DFT-PBEsol gives the (11-20) face of In2Al3As4Sb (R3m) (8.4 Å thin film) a calculated direct gap E_g,dir of 1.249 eV.